Computed values

formula & symmetry & case & theory & density of states N(E) averaged over approximately EF ± 0.4 eV [states/eV per atom] \\
\hline
In4Sn5 & I4/mmm & neutral In vacancy (V_In), 27-atom host supercell & BEEF-vdW & 0.481 \\